First-principles data

compound & space group & functional & result \\
\hline
Sr$_{3}$Cu$_{2}$As$_{2}$F$_{2}$ & R$\bar{3}$m & r²SCAN & ΔH$_{f}$ -2.01 eV/atom \\
AuAsSe & Pca21 & r2SCAN with spin-orbit coupling & VBM spin splitting (r2SCAN) 60 meV; r²SCAN spin-splitting energy ΔE at the CBM 133 meV; valley splitting energy at the top of the valence band with the r2SCAN meta-GGA 0.000 meV \\
MgPt$_{4}$Al$_{4}$ & P4/m & GGA-PBE & volume 16.9 Å^3/atom \\
Ca$_{6}$HgSI$_{6}$Br$_{6}$ & R$\bar{3}$ & r²SCAN & magnetic moment per atom 0.00 μ_B/atom \\